Simulation summary

When MgYPd4SnPb [C2/m] is calculated with LDA, the computed band-gap energy is 0.00 eV.

When K2ScTlCl6 [R3] (R3 ordered phase, 100% dissimilar pairs) is calculated with HSE06, the mean atomic volume is 32.5 A^3/atom.

When Rb2FeSe2 [Ibam] is calculated with r2SCAN, the Debye temperature ΘD from the average sound velocity is 160.4 K.

We ran WC on CrPd3 [I4/mmm] (-2.4% biaxial strain in the (001) plane, other dimensions held) and found that its net magnetization is 0.62 μB/atom.